| Formula | Functional | Remark | Energy of the segregated solute minus that at its most stable site in bulk Ru [eV] |
|---|---|---|---|
| grain-boundary diffusion of Ge along the (11-22)[1-100] symmetric tilt boundary of hcp Ru | DFT-r2SCAN | this method missed its lab check | -0.36 |